Computed values

Q: What does r²SCAN ΔSCF on r²SCAN+rVV10 geometries give for an F atom (in F5W; bonded to W; accepting an H bond from N, accepting an H bond from O; one of 4 alike) of reacted WF6 (split into F5H2NW (with NH2 from the slab, on Hf and O) and F (on Hf)) on aminated monoclinic HfO2(001), with 3.8 bridging NH2 and 3.8 bridging OH per nm² (coverage 0.95 per nm²) (remark: not checked against measurements; the surface is metastable, as it has a lower form; other products may be lower)?
A: The core-level F 1s binding-energy shift (relative to F bonded to W in gaseous WF6) is -3.63 eV, the initial-state part of the F 1s shift (relative to F bonded to W in gaseous WF6) is -2.35 eV and the final-state (screening) part of the F 1s shift (relative to F bonded to W in gaseous WF6) is -1.28 eV.